Calculated properties

K(NH3)2I in C2/c by r2SCAN+rVV10 → electrons per atom (filled shells, K 3p) 6.0, band centre from the valence band top (filled shells, K 3p) -12.23 eV, electrons per atom (filled shells, N 2p) 4.3, band centre from the valence band top (filled shells, N 2p) -4.56 eV, electrons per atom (filled shells, H 1s) 0.5, band centre from the valence band top (filled shells, H 1s) -6.34 eV
EuAgMo2O8 in I-4 by DFT (r2SCAN) → electrons per atom (filled shells, Ag 4d) 9.8, band centre from the valence band top (filled shells, Ag 4d) -0.91 eV, electrons per atom (filled shells, Eu 5d) 1.0, band centre from the valence band top (filled shells, Eu 5d) -3.93 eV, electrons per atom (filled shells, Eu 4f) 6.2, band centre from the valence band top (filled shells, Eu 4f) -1.17 eV
YPdCu in P-6m2 by DFT (r2SCAN) → electrons per atom (filled shells, Y 4d) 2.0, band centre from the Fermi level (filled shells, Y 4d) -2.65 eV, electrons per atom (filled shells, Pd 4d) 9.4, band centre from the Fermi level (filled shells, Pd 4d) -3.37 eV, electrons per atom (filled shells, Cu 3d) 9.7, band centre from the Fermi level (filled shells, Cu 3d) -3.02 eV
Ni5ZnGa2 in Cmmm by DFT (r2SCAN) → electrons per atom (filled shells, Ni 3d) 8.9, band centre from the Fermi level (filled shells, Ni 3d) -1.82 eV, electrons per atom (filled shells, Zn 3d) 9.9, band centre from the Fermi level (filled shells, Zn 3d) -7.50 eV, electrons per atom (filled shells, Ga 4s) 1.3, band centre from the Fermi level (filled shells, Ga 4s) -7.41 eV
Cs2BaPb2S4 in C2/m by r2SCAN+rVV10 → electrons per atom (filled shells, Cs 5p) 6.0, band centre from the valence band top (filled shells, Cs 5p) -8.41 eV, electrons per atom (filled shells, Ba 5p) 6.0, band centre from the valence band top (filled shells, Ba 5p) -12.04 eV, electrons per atom (filled shells, Pb 6s) 1.8, band centre from the valence band top (filled shells, Pb 6s) -7.25 eV
ordered Sn3AsSe1.5S0.5 in C2/m by r2SCAN+rVV10 → electrons per atom (filled shells, Sn 5s) 1.8, band centre from the Fermi level (filled shells, Sn 5s) -6.20 eV, electrons per atom (filled shells, Sn 5p) 1.9, electrons per atom (filled shells, As 4s) 1.6, band centre from the Fermi level (filled shells, As 4s) -10.85 eV, electrons per atom (filled shells, As 4p) 3.7
TlYFeCl6 in C2 by r2SCAN+U+rVV10 → electrons per atom (filled shells, Cl 3p) 5.5, band centre from the valence band top (filled shells, Cl 3p) -2.49 eV
VNi14Ge in P4/mmm by DFT (r2SCAN) → electrons per atom (filled shells, V 3d) 3.9, band centre from the Fermi level (filled shells, V 3d) -2.70 eV, electrons per atom (filled shells, Ni 3d) 8.8, band centre from the Fermi level (filled shells, Ni 3d) -2.29 eV, electrons per atom (filled shells, Ge 4s) 1.5, band centre from the Fermi level (filled shells, Ge 4s) -10.30 eV
Co3Ni3Si2 in R3m by DFT (r2SCAN) → electrons per atom (filled shells, Co 3d) 7.9, band centre from the Fermi level (filled shells, Co 3d) -2.73 eV, electrons per atom (filled shells, Ni 3d) 8.8, band centre from the Fermi level (filled shells, Ni 3d) -2.49 eV, electrons per atom (filled shells, Si 3p) 3.2, band centre from the Fermi level (filled shells, Si 3p) -5.07 eV
SrRuIrB2 in I-4m2 by DFT (r2SCAN) → electrons per atom (filled shells, Ru 4d) 7.4, band centre from the Fermi level (filled shells, Ru 4d) -2.90 eV, electrons per atom (filled shells, Ir 5d) 7.9, band centre from the Fermi level (filled shells, Ir 5d) -3.75 eV, electrons per atom (filled shells, B 2p) 2.4, band centre from the Fermi level (filled shells, B 2p) -3.97 eV
Ag5Bi in Cmmm by DFT (r2SCAN) → electrons per atom (filled shells, Ag 4d) 9.9, band centre from the Fermi level (filled shells, Ag 4d) -4.76 eV, electrons per atom (filled shells, Bi 6s) 1.9, band centre from the Fermi level (filled shells, Bi 6s) -11.08 eV, electrons per atom (filled shells, Bi 6p) 3.8, band centre from the Fermi level (filled shells, Bi 6p) -3.26 eV
SrYAl4 in F-43m by DFT (r2SCAN) → electrons per atom (filled shells, Y 4d) 2.2, band centre from the Fermi level (filled shells, Y 4d) -1.79 eV, electrons per atom (filled shells, Al 3p) 2.4, band centre from the Fermi level (filled shells, Al 3p) -2.85 eV